Computed values

Nitrogen incorporated on the oxygen sublattice (N_O) in monoclinic hafnium dioxide (threefold O site, charge +4, 1 unpaired electron, N relaxed off the site like an interstitial beside a vacancy, no free-carrier scattering, 1×10²⁰ cm⁻³) was studied in HSE06 (partly with r2SCAN force constants) + T-matrix and Boltzmann transport (remark: the same calculation in r2SCAN missed its lab check on dopants that give free carriers; the defect's scattering is probably a little low; leaves out scattering by the defect's spin or reorientation; the host's anharmonic force constants fit less well than usual), where its mean phonon-defect scattering rate (1.5 THz) equals 11 ns⁻¹, its mean phonon-defect scattering rate (2 THz) equals 35 ns⁻¹, its mean phonon-defect scattering rate (3 THz) equals 100 ns⁻¹, its mean phonon-defect scattering rate (4 THz) equals 130 ns⁻¹, its mean phonon-defect scattering rate (6 THz) equals 170 ns⁻¹ and its mean phonon-defect scattering rate (8 THz) equals 170 ns⁻¹.
Within r2SCAN + T-matrix and Boltzmann transport, palladium incorporated on the carbon sublattice (Pd_C) in 4H-carborundum (4H structure, h site of the C sublattice, 1 × 10^20 charge-neutral defects per cm³) (remark: this method missed its lab check) is found to have a mean phonon-defect scattering rate (2 THz) of 2.1 ns⁻¹, a mean phonon-defect scattering rate (3 THz) of 59 ns⁻¹, a mean phonon-defect scattering rate (4 THz) of 330 ns⁻¹, a mean phonon-defect scattering rate (6 THz) of 80 ns⁻¹, a mean phonon-defect scattering rate (8 THz) of 120 ns⁻¹ and a mean phonon-defect scattering rate (12 THz) of 130 ns⁻¹.
An interstitial magnesium atom (Mgᵢ) in alpha-gallia [R-3c] (1×10²⁰ cm⁻³ of defects in the +2 charge state, neglecting phonon-carrier scattering) was studied in PBEsol (partly with r2SCAN force constants) + T-matrix and Boltzmann transport (remark: the same calculation in r2SCAN missed its lab check on dopants that give free carriers; the defect's scattering is probably a little low), where its mean phonon-defect scattering rate (1.5 THz) equals 4.9 ns⁻¹, its mean phonon-defect scattering rate (2 THz) equals 17 ns⁻¹, its mean phonon-defect scattering rate (3 THz) equals 150 ns⁻¹, its mean phonon-defect scattering rate (4 THz) equals 140 ns⁻¹, its mean phonon-defect scattering rate (6 THz) equals 140 ns⁻¹ and its mean phonon-defect scattering rate (8 THz) equals 180 ns⁻¹.
Within PBEsol (partly with r2SCAN force constants) + T-matrix and Boltzmann transport, an interstitial iron atom (Feᵢ) in alpha-aluminium oxide [R-3c] (defect conc. 1E20/cm3, q = +1, 3 unpaired e⁻, excl. free-carrier scattering) (remark: the same calculation in r2SCAN missed its lab check on dopants that give free carriers; the defect's scattering is probably a little low; leaves out scattering by the defect's spin or reorientation; sensitive to a small gap between the defect's levels) is found to have a mean phonon-defect scattering rate (2 THz) of 3.0 ns⁻¹, a mean phonon-defect scattering rate (3 THz) of 21 ns⁻¹, a mean phonon-defect scattering rate (4 THz) of 190 ns⁻¹, a mean phonon-defect scattering rate (6 THz) of 160 ns⁻¹, a mean phonon-defect scattering rate (8 THz) of 140 ns⁻¹ and a mean phonon-defect scattering rate (12 THz) of 160 ns⁻¹.
Te on C's site in C [Fd-3m] (charge +1, 1 unpaired electron, no free-carrier scattering, 1e20 defects/cm³) was studied in r2SCAN + T-matrix and Boltzmann transport (remark: this method missed its lab check on dopants that give free carriers; leaves out scattering by the defect's spin or reorientation), where its mean phonon-defect scattering rate (4 THz) equals 31 ns⁻¹, its mean phonon-defect scattering rate (6 THz) equals 770 ns⁻¹, its mean phonon-defect scattering rate (8 THz) equals 160 ns⁻¹, its mean phonon-defect scattering rate (12 THz) equals 130 ns⁻¹, its mean phonon-defect scattering rate (16 THz) equals 160 ns⁻¹ and its mean phonon-defect scattering rate (24 THz) equals 140 ns⁻¹.
Within r2SCAN + T-matrix and Boltzmann transport, silicon incorporated on the zinc sublattice (Si_Zn) in IGZO [R3m] (ordered approximant, net defect charge +2 e, 1×10²⁶ defects/m³, e-ph scattering omitted) (remark: this method missed its lab check on dopants that give free carriers; the defect's scattering is probably a little low; the real, disordered material conducts heat much less well) is found to have a mean phonon-defect scattering rate (0.5 THz) of 0.078 ns⁻¹ and a mean phonon-defect scattering rate (1 THz) of 2.2 ns⁻¹.
Within PBEsol (partly with r2SCAN force constants) + T-matrix and Boltzmann transport, an interstitial iron atom (Feᵢ) in wurtzite zinc(II) oxide [P6₃mc] (defect conc. 1E20/cm3, q = +3, 5 unpaired e⁻, excl. free-carrier scattering) (remark: the same calculation in r2SCAN missed its lab check on dopants that give free carriers; the defect's scattering is probably a little low; leaves out scattering by the defect's spin or reorientation) is found to have a mean phonon-defect scattering rate (1.5 THz) of 30 ns⁻¹, a mean phonon-defect scattering rate (2 THz) of 140 ns⁻¹, a mean phonon-defect scattering rate (3 THz) of 120 ns⁻¹ and a mean phonon-defect scattering rate (4 THz) of 130 ns⁻¹.
An interstitial boron atom (Bᵢ) in zinc-blende aluminium phosphide [F-43m] (1×10²⁰ cm⁻³ of defects in the +1 charge state, neglecting phonon-carrier scattering) was studied in HSE06 (partly with r2SCAN force constants) + T-matrix and Boltzmann transport (remark: the same calculation in r2SCAN missed its lab check on dopants that give free carriers; the defect's scattering is probably a little low; from a small supercell, whose images affect the defect strongly), where its mean phonon-defect scattering rate (1 THz) equals 0.29 ns⁻¹, its mean phonon-defect scattering rate (1.5 THz) equals 2.2 ns⁻¹, its mean phonon-defect scattering rate (2 THz) equals 14 ns⁻¹, its mean phonon-defect scattering rate (3 THz) equals 200 ns⁻¹, its mean phonon-defect scattering rate (4 THz) equals 94 ns⁻¹ and its mean phonon-defect scattering rate (6 THz) equals 76 ns⁻¹.